{"compound": "FeGa3", "space_group": "P42/mnm", "system": "Ni substituting for Ga (3-fold site), 1 in 24", "method": "PBEsol", "remark": "doubtful: the moment doesn't fit the electron count, so bands are partly filled on this k-mesh", "net spin magnetisation per cell [μ_B]": 0.752, "max. atomic spin moment m_s [μ_B]": 0.661}